r²SCAN gives AlHf2Rh3 in #164 an E_f of -0.99 eV per atom.